Simulation summary

Crystal	System	Method	Remark	Result
methylated amorphous SiO2 as a model for SiOCH, with 2.8 Si–CH3 nm⁻² and 1.4 OH nm⁻²	reaction O-H* + SiMe3(NHSiMe3) → O-SiMe3* + SiMe3(NH2) (SiMe3(NHSiMe3) = hexamethyldisilazane), 1.45 nm² cell, gas at 10 Pa	transition-state theory on HSE06-D3(BJ)//r²SCAN+rVV10	r2SCAN+rVV10 missed its lab check on sticking probabilities; one patch of a glass that a learned potential made; the slab may have a lower form	Arrhenius activation energy of the reaction from the adsorbed state (250 °C) 0.88 eV; log10 of the rate constant of the reaction from the adsorbed state in s⁻¹ (250 °C) 3.1; log10 of the reverse rate constant in s⁻¹ (250 °C) -0.5; log10 of the reaction probability per collision (250 °C) -5.7
a-Si3N4 surface bearing 4.3 NH2 groups and 4.3 NH groups per nm²	reaction N-H* + SiMe2Cl2 → N-SiMe2Cl* + HCl (SiMe2Cl2 = dichlorodimethylsilane), 1.16 nm² cell, gas at 10 Pa	transition-state theory on optB88-vdW//r²SCAN+rVV10	r2SCAN+rVV10 missed its lab check on sticking probabilities; its edge-sharing tetrahedra may be unusually reactive; one patch of a glass that a learned potential made; the slab has a lower form	Arrhenius activation energy of the reaction from the adsorbed state (250 °C) 0.57 eV; log10 of the rate constant of the reaction from the adsorbed state in s⁻¹ (250 °C) 6.9; log10 of the reaction probability per collision (250 °C) -5.1
a-Al2O3 slab with 7.2 surface OH per nm²	reaction C3H9OSi* + H2 → C3H10OSi + H* at a full inhibitor layer of (diethylamino)trimethylsilane (bound by SiMe3(NEt2) + H* → SiC3H9* + C4H11N; 2.7 per nm²), 1.11 nm² cell, gas at 10 Pa	transition-state theory on ωB97M-V//r²SCAN+rVV10	r2SCAN+rVV10 missed its lab check on layers' densities and losses; one patch of a glass that a learned potential made; the slab has a lower form	Arrhenius activation energy of the reaction from the adsorbed state (250 °C) 1.74 eV; log10 of the rate constant of the reaction from the adsorbed state in s⁻¹ (250 °C) -6.5; log10 of the reverse rate constant in s⁻¹ (250 °C) 6.7; Arrhenius activation energy of desorption of the gaseous product (250 °C) 1.26 eV; log10 of the rate constant of desorption of the gaseous product in s⁻¹ (250 °C) 6.3; log10 of the reaction probability per collision (250 °C) -20.0
clean Ru(0001) surface	reaction CoCp(CO)2 → C7H4CoO2* + H* (by C-H scission; CoCp(CO)2 = dicarbonyl(cyclopentadienyl)cobalt) at a full inhibitor layer of butanethiol (bound by BuSH → C4H9S* + ½ H2; 5.7 per nm²), less one molecule per cell,, 1.57 nm² cell, gas at 10 Pa	transition-state theory on r²SCAN+rVV10	not checked against measurements; with estimated vibrations	Arrhenius activation energy of the reaction from the adsorbed state (250 °C) 0.63 eV; log10 of the prefactor of the reaction from the adsorbed state in s⁻¹ (250 °C) 11.6; log10 of the rate constant of the reaction from the adsorbed state in s⁻¹ (250 °C) 5.5; log10 of the reverse rate constant in s⁻¹ (250 °C) 7.9; log10 of the reaction probability per collision (250 °C) -6.5
bare W(110)	reaction C6H6 → C6H5* + H* (by C-H scission), 1.13 nm² cell, gas at 10 Pa	transition-state theory on optB88-vdW//r²SCAN+rVV10	r2SCAN+rVV10 missed its lab check on sticking probabilities	Arrhenius activation energy of the reaction from the adsorbed state (250 °C) 0.75 eV; log10 of the rate constant of the reaction from the adsorbed state in s⁻¹ (250 °C) 6.3; log10 of the reverse rate constant in s⁻¹ (250 °C) 4.5; log10 of the reaction probability per collision (250 °C) 0.0